Calculated properties

TASK run on C dangling bond (backed by three Si) with added OH near the interface of SiO2 on the polar faces of 4H-SiC, 0.9 Å into the 4H-SiC from interface 2, the C face, (000-1), of 4H-SiC against SiO2 (remark: one site in one model; one charge is only metastable; a lower structure may be missing; the same calculation in HSE06 missed its lab check) finished: +1/0 CTL referenced to the 4H-SiC VBM = -0.15 eV